First-principles data

gas-phase reaction Ta(OEt)5 + H2O → Ta(OH)(OEt)4 + EtOH by ωB97M(2)//PBE0-D3(BJ) (remark: not checked against measurements; the saddle lies below the separated products; the reactants first form a complex; the barrier from the reactants' complex may be much higher) → ΔH‡ (298 K), one step, relative to separated reactants -16.0 kJ mol⁻¹
the gas-phase reaction SiMe(OMe)3 + NH3 → SiMe(NH2)(OMe)2 + MeOH by r²SCAN-D4//PBE0-D3(BJ) (remark: not checked against measurements; the barrier from the reactants' complex may be much higher) → ΔH‡ (298 K), one step, relative to separated reactants 111.5 kJ mol⁻¹
an adlayer of atomic Ti on Si/Ti-terminated C54-TiSi2(131) (axes a < b < c), 1.11 nm² cell by rev-vdW-DF2 (remark: the surface itself rearranges; lies above a mixture of thinner and denser layers in rev-vdW-DF2) → Φ(θ = 3.6 nm⁻²) 3.47 eV, average Bader charge per adsorbate at a coverage of 3.6 nm⁻² 0.71 e
clean Ge/Si(001)-(2×1) surface with three Ge layers on top, reaction BH3(g) → BH2* + H* (dissociative adsorption) at the two atoms of one dimer (bare Ge and bare Ge), 2.36 nm² cell by RPBE//r²SCAN+rVV10 (remark: r2SCAN+rVV10 missed its lab check on barriers) → activation energy from the adsorbed state 0.20 eV, saddle-point energy relative to the separated reactants -0.64 eV, reverse activation energy 0.14 eV
amorphous Ga-Zn oxide (Ga:Zn = 5:1), Ga atom (bonded to 4 O; 3.01 Å from the defect) at interstitial H (charge -1; as a hydroxyl; nearest metals Ga at 2.3 Å, Ga at 2.4 Å, Ga at 2.4 Å, Ga at 2.9 Å and Ga at 3.0 Å) by r2SCAN (remark: such values missed their lab check; a learned potential made the glass; metals trap two of the electrons, and in HSE06 such forms are almost never as stable as charge +1) → C_Q(⁷¹Ga) 34.9 MHz, quadrupole asymmetry parameter η 0.26
substitutional fluorine impurity (F_O) in amorphous In-Ga-Zn-O of composition In:Ga:Zn = 1:2:1, Fermi level at the conduction band minimum, against ½F2 and ½O2 by DD-PBE0 (remark: a learned potential made the glass; not checked against measurements; some of its traps are shallow in r2SCAN, and may ionise in a larger cell) → SD of E_form over sites (charge state -1) 0.35 eV
vanadium disilicide (P6₂22, hexagonal) by r2SCAN → mean Bader charge on vanadium 0.86 e, mean Bader charge on silicon -0.43 e
ruthenium monoaluminide(210) (Pm3̄m, cubic), 16.0 Å slab, relaxed in the 1×1 cell, cut between atomic planes 0.67 Å apart, with Ru outermost on one side and Al on the other, on the side cut with Ru outermost, for the Ru atom 1.08 Å below the outermost atom by r2SCAN (remark: r2SCAN probably overstates the clean faces' magnetism) → out-of-plane displacement Δz from the bulk site (positive outward) 0.08 angstrom, lateral atomic relaxation from the bulk-truncated position 0.13 angstrom, net Bader charge -1.43 e, d_min(Ru-Al) 2.583 angstrom, local magnetic moment 0.72 μB
K interstitial in a-WN, relaxed from the largest voids, mean over sites by PBEsol on r²SCAN geometries (remark: not checked against measurements; a learned potential made the glass) → formation energy with μ_K = E(bulk K) 1.05 eV
S substituting for Sc at the coincidence interface of Al₃Sc(111) with N-terminated TiN(111), substituting on the most open Sc site, one solute atom per 0.87 nm², matched at 1:4 surface cells, rotated by 0°, TiN strained by -3.4% and -3.4% by r2SCAN (remark: not checked against measurements; an idealized interface, with no sites tried inside the TiN) → solute binding energy relative to a substitutional site in bulk Al₃Sc, negative if bound -0.94 eV
monoclinic hafnium dioxide (P2₁/c, monoclinic), pair made of a vacant O site and substitutional La on the Hf site, charge -2, spin 1/2, on the O site with 3 Hf at a mean 2.08 Å, about C1 symmetry, nucleus: Hf with 6 O at 2.03 to 2.31 Å, 3.24 Å from the atom with the most spin by HSE06 (remark: hardly checked against measurements for such a metal; the orbital term is left out, and may be large; the isotropic part lacks core polarization) → principal component of A(¹⁷⁷Hf) with the smallest absolute value -23.7 MHz, ¹⁷⁷Hf A-tensor eigenvalue of intermediate magnitude -26.9 MHz, principal component of A(¹⁷⁷Hf) with the largest absolute value -33.2 MHz
CH3N adsorbed on Si-terminated HfSi(210) (axes b < c < a) by r²SCAN+rVV10//rev-vdW-DF2 (remark: the same calculation in rev-vdW-DF2 missed its lab check) → E_f [CH₄(g)/NH₃(g)/H₂(g) reference] -0.14 eV